First-principles data

Task: estimate the DFT-r2SCAN result for the (0001) surface of CaMn₂P₂ [P3̄m1] (terminated by a half layer of Ca over P) (remark: The ionisation energy lies outside the usual range, so it may be wrong).
Answer: surface LUMO depth below the bulk conduction band minimum 0.49 eV and tensile surface stress τ averaged over in-plane directions -0.6 N/m